First-principles data

## (101)-oriented alpha-cristobalite SiO2 with 4.9 Q3 Si-OH surface sites per nm², band of the Si-O stretch of OH bonded to Hf and Si (one mode per cell) at the reacting site after the step O-H* + Hf(NEtMe)4 → O-Hf(NEtMe)3* + HNEtMe, 1.6 nm² surface cell
rev-vdW-DF2 results
remark: the product may have lower forms
mean length of the stretching bonds: 1.664 Å